DFT results

clean Ru(0001), (benzene)(1,3-cyclohexadiene)ruthenium adsorbed on a full inhibitor layer of acetylacetone (enol) (bound by Hacac → C5H7O2* + ½ H2; 2.5 per nm²), less one molecule per cell,, lateral cell area: 1.57 nm² | r2SCAN+rVV10 | d_min(H_molecule–Ru_surface): 2.39 Å | vertical position of the precursor's Ru atom relative to the topmost non-hydrogen atom of the unperturbed layer, positive above: 2.2 Å | Bader net charge of the adsorbate: 0.03 e